First-principles data

When an N atom (bonded to 3 Si at 1.70 to 1.92 Å; 2.7 Å from the defect's centre; 1.0 Å into the amorphous Si3N4 from the interface) at an O vacancy (charge -1; spin moment 1 μB; 0.4 Å into the amorphous SiO2 from the interface) in a stack of SiO2/Si3N4 interface is calculated with PBEsol ΔSCF on HSE06 geometries (remark: atoms' shifts narrowly missed their lab check; one small model of the interface; the mean of any spin-split line; the carrier is trapped on other atoms nearby), the core-level N 1s binding-energy shift (relative to the same atom without the defect) is -1.42 eV.
We ran PBEsol on HSE06 geometries on the Si-N pair (SiAl–NO) in θ-Al2O3 (space group C2/m) (charge +1, spin 1/2, on the Al site with 4 O at a mean 1.77 Å and the O site with 3 Al at a mean 1.79 Å, about C1 symmetry, nucleus: Si with 3 O at 1.64 to 1.67 Å and 1 N at 1.72 Å, part of the defect, 1.72 Å from the atom with the most spin) (remark: the isotropic part lacks core polarization) and found that its isotropic ²⁹Si hyperfine coupling a is 31.1 MHz and its axial ²⁹Si hyperfine coupling b (A∥ = a + 2b) is 0.70 MHz.